Computed values

## amorphous indium-zinc oxide (1:5 In:Zn), O atom (bonded to 2 In and 2 Zn at 1.99 to 2.19 Å), defect-free quenched configuration #5
HSE06 on r2SCAN geometries results
remark: such values missed their lab check; a learned potential made the glass
¹⁷O quadrupole coupling C_Q (eQV_zz/h): 2.38 MHz

## amorphous InGaZnO_x (In/Ga/Zn molar ratio 1/3/2), O atom (bonded to 3 Ga; 3.10 Å from the defect) at an O vacancy holding one H (charge +1; as H on metal; the missing O was bonded to 3 Ga; nearest metals Ga at 1.8 Å, Ga at 1.8 Å, Ga at 3.3 Å, Ga at 3.4 Å and Ga at 3.4 Å)
HSE06 on r2SCAN geometries results
remark: such values missed their lab check; a learned potential made the glass
¹⁷O quadrupole coupling C_Q (eQV_zz/h): -5.54 MHz

## amorphous indium-zinc oxide (1:1 In:Zn), O atom (bonded to 2 In and 2 Zn; 3.74 Å from the defect) at interstitial H (charge +1; as a hydroxyl; nearest metals Zn at 2.5 Å, Zn at 2.5 Å, Zn at 2.5 Å, In at 2.7 Å and In at 2.8 Å)
LAK on r2SCAN geometries results
remark: such values missed their lab check; a learned potential made the glass; includes a lasting rearrangement of the glass; the sign means little, as η is near 1
¹⁷O quadrupole coupling C_Q (eQV_zz/h): -2.74 MHz

## amorphous indium-zinc oxide (1:3 In:Zn), O atom (neighbours Zn at 1.92 Å (which has 4 O), Zn at 1.95 Å (3 O), Zn at 1.98 Å (4 O), Zn at 2.05 Å (4 O); 2.71 Å from the defect) at an O vacancy (charge 0; the missing O was bonded to 1 In and 3 Zn; nearest metals Zn at 1.5 Å, Zn at 1.5 Å, In at 2.1 Å, Zn at 2.5 Å and Zn at 3.0 Å)
HSE06 on r2SCAN geometries results
remark: such values missed their lab check; a learned potential made the glass; it may ionize in a larger cell
¹⁷O quadrupole coupling C_Q (eQV_zz/h): 3.19 MHz
η (EFG): 0.16